| Compound | Space group | Case | Functional | Remark | Result |
|---|---|---|---|---|---|
| clean (100) surface of TiN | - | surface Ti atom (bonded to 5 N, and to Cl of the adsorbate; level with the adsorbate-free surface's top heavy atom; one of 2 alike) beside the adsorbed product of the step MoO2Cl2 → MoO2Cl* + Cl*, surface concentration Γ = 0.86 nm⁻² | r2SCAN ΔSCF on r2SCAN+rVV10 geometries | its lab check passed, but had no case like this; the product may have lower forms | binding energy offset of the titanium 2p3/2 photoemission peak from the substrate's own peak 0.29 eV; Ti 2p3/2 core-level shift excluding final-state screening, relative to the same line of the substrate 0.42 eV; Ti 2p3/2 core-level shift from the substrate line (final-state part only) -0.13 eV |
| dissociative ionization of gaseous C2F3Cl into CF2CCl + F⁺ + 2 e⁻ by electron impact | - | parent molecule: chlorotrifluoroethylene | PBE0-D3(BJ)//ωB97X-D3(BJ) | - | thermochemical onset at 0 K 22.38 eV |
| Si | Fd-3m, No. 227 | In_Si at the (111) extrinsic stacking fault, defect charge -1, its bulk site taken as zero | HSE06 on r2SCAN geometries (VASP) | not checked against measurements | relative energy of the site with local cubic stacking at a distance of 1.2 Å from the middle of the fault -0.028 eV; E_site at d = 2.0 Å from the fault center (hexagonal layer) -0.065 eV; E_site at d = 4.3 Å from the fault center (hexagonal layer) -0.069 eV |
| aqueous [AsO(OH)2]⁻ | - | trigonal pyramidal, singlet | ωB97M-V/SMD//B3LYP-D4 with no outer waters | - | Wiberg bond order between As and the oxo ligand 1.14; As-OH bond order (Wiberg) 0.68 |
| amorphous SiO2 surface at a coverage of 4.1 OH per nm² | - | N atom (in C9H24HfN3; bonded to 2 C and Hf; one of 2 alike) of the adsorbed product of the step O-H* + Hf(NEtMe)4 → O-Hf(NEtMe)3* + HNEtMe, surface concentration Γ = 0.69 nm⁻² | r2SCAN+rVV10 | one small patch, and a learned potential made the glass; the surface is metastable, as it has a lower form; the product may have lower forms | minimum N–C bond length 1.45 Å; distance from N to its farthest bonded C neighbor 1.46 Å; bonded N–Hf distance 2.01 Å; height relative to the topmost heavy atom of the surface before adsorption 1.5 Å |
| dissociative electron attachment to gas-phase MoO2Cl2(OH2) yielding Cl⁻ and MoO2Cl(OH2) | - | - | B2GP-PLYP-D3(BJ)//ωB97X-D3(BJ) | not checked against measurements | thermochemical onset at 0 K 0.26 eV |
| polar orthorhombic (Pca21) Hf0.5Zr0.5O2 with Mn on 6.25% of the cation sites and compensating vacancies on 3.12% of the O sites | - | fully relaxed, single Hf15Zr15Mn2O62 SQS | r2SCAN+rVV10 | - | Born effective charge Z* of Mn (average) 2.45 e; Born effective charge Z* of Hf (average) 5.20 e; Born effective charge Z* of Zr (average) 5.29 e; Born effective charge Z* of O (average) -2.62 e |
| amorphous 5:1:3 indium-gallium-zinc oxide | - | In atom (bonded to 5 O; 3.65 Å from the defect) at an O vacancy (charge 0; the missing O was bonded to 3 In and 1 Zn; nearest metals Zn at 1.6 Å, In at 2.0 Å, In at 2.2 Å, In at 2.4 Å and In at 3.6 Å) | HSE06 on r2SCAN geometries | such values missed their lab check, which had only other elements; a learned potential made the glass; it may ionize in a larger cell | ¹¹⁵In nuclear quadrupole coupling constant (C_Q) -370 MHz |